First-principles data

Calculations on Zr4NiGa (100) (space group I422) (13.3 Å thick film) with optB88-vdW (remark: doubtful: it includes the strain energy of another functional's geometry) yield a specific surface energy of 2.1 J/m².
With PBEsol, we obtain for the (0001) surface of Au2Ag3 (space group R-3m) (11.8 Å film) a specific surface energy of 1.1 J/m².
Calculations on BaSbAs (010) (space group P2_1/m) (10.7 Å thick film) with r2SCAN+SOC (remark: doubtful: it includes the strain energy of another functional's geometry) yield a specific surface energy of 0.5 J/m².
With r2SCAN+D3(BJ)-ATM+SOC, we obtain for CaPtAl (100) (space group Pnma) (3.5 Å thick film) (remark: doubtful: it includes the strain energy of another functional's geometry) a specific surface energy of 1.4 J/m².
With PET-OMAD-S (machine-learned potential), we obtain for YScPd4Sn2 (11-20) (space group R-3m) (11.6 Å thick film) a specific surface energy of 1.1 J/m².
Calculations on the (100) face of disilicon carbide (Si2C) (space group I-4m2) (8.1 Å thick film) with MS0 (remark: doubtful: it includes the strain energy of another functional's geometry) yield a specific surface energy of 1.7 J/m².
Calculations on Cd2HgS2Se (010) (space group Imm2) (4.2 Å thick film) with r2SCAN yield a specific surface energy of 0.3 J/m².
Calculations on the (001) face of tantalum diarsenide (TaAs2) (space group I4/mmm) (8.5 Å thick film) with PBEsol yield a specific surface energy of 0.7 J/m².
Calculations on Mg8La (110) (space group I4/mmm) (6.8 Å thick film) with optB88-vdW (remark: doubtful: it includes the strain energy of another functional's geometry) yield a specific surface energy of 0.7 J/m².
With r2SCAN, we obtain for TiCo2NiSi2 (010) (space group P2_1/m) (5.4 Å thick film) a specific surface energy of 2.6 J/m².
With r2SCAN, we obtain for YAgSe2 (001) (space group P2_12_12_1) (20.4 Å thick film) a specific surface energy of 0.5 J/m².
With HSE06, we obtain for WRu2Zn (110) (space group Fm-3m) (8.6 Å thick film) (remark: doubtful: it includes the strain energy of another functional's geometry) a specific surface energy of 3.0 J/m².
With N12, we obtain for ordered Cd0.5Zn0.5S (110) (space group Pmc2_1) (3.4 Å thick film) (remark: doubtful: it includes the strain energy of another functional's geometry) a specific surface energy of 0.2 J/m².
Calculations on the (10-10) surface of BaIrO3 (space group P63mc) (9.9 Å film) with HISS (remark: doubtful: it includes the strain energy of another functional's geometry) yield a specific surface energy of 0.5 J/m².
Calculations on the (100) surface of Ti3Ga (space group Pmmn) (4.6 Å film) with HSE06 (remark: doubtful: it includes the strain energy of another functional's geometry) yield a specific surface energy of 2.1 J/m².
With PBEsol, we obtain for the (0001) surface of TiIr3 (space group P63/mmc) (8.8 Å film) a specific surface energy of 2.7 J/m².